Simulation summary

formula & space group & system & theory & result \\
\hline
orthorhombic Bi1 Cu1 H4 & Cmmm, No. 65 & at p = 8 GPa & r2SCAN & calculated band-gap energy 0.00 eV \\
orthorhombic Al2 Ti1 & Cmmm, No. 65 & under biaxial strain of +1.5% in the (001) plane & LDA & density of electronic states g(E) within roughly 0.2 eV on either side of the Fermi level 0.453 states/eV per atom; energy difference ΔE with respect to the unstrained lattice 4.591 meV atom⁻¹; average in-plane stress (σ$_{xx}$ + σ$_{yy}$)/2 (tensile > 0) 3.311 GPa \\